Computed values

Q: What does HSE06 give for an O vacancy near the interface of Si4O5N2 on Si(001) (0.3 Å into the amorphous Si4O5N2 from interface 1, total charge 0, reaction: Si-Si + H2O → Si-OH + H-Si) (remark: one path at one site in one model; an end point may not be fully relaxed; more than one step, with one saddle converged; the path dips below its start; not checked against measurements)?
A: The forward barrier is 0.53 eV.

Q: What does RPBE//rev-vdW-DF2 give for the reaction Rh(C2H4)2Cp(g) + 9/2 N2H4(g) → Rh(s) + 9 HCN(g) + 11 H2(g) (remark: this method missed its lab check, putting depositions too far uphill)?
A: The electronic reaction energy is 8.39 eV, the reaction free energy with each gas at 1 bar (200 °C) is -4.10 eV, the reaction free energy with each gas at 1 bar (300 °C) is -6.10 eV and the reaction free energy with each gas at 1 bar (400 °C) is -8.12 eV.